First-principles data

Task: estimate the r2SCAN meta-GGA result for an O atom (bonded to 1 Ga and 2 Zn; to 1 In, 1 Ga and 2 Zn without the defect; 3.09 Å from the defect) at interstitial H (charge -1; as a hydroxyl; nearest metals Zn at 2.4 Å, Zn at 2.5 Å, Zn at 2.6 Å, In at 3.1 Å and Ga at 3.3 Å) in amorphous InGaZnO4 with a low mass density of 5.24 g cm⁻³ (remark: such values missed their lab check; a learned potential made the glass; metals trap two of the electrons, and in HSE06 such forms are almost never as stable as charge +1; includes a lasting rearrangement of the glass).
Answer: ¹⁷O quadrupole coupling constant (C_Q) 5.10 MHz and asymmetry ηQ of the quadrupole coupling tensor 0.14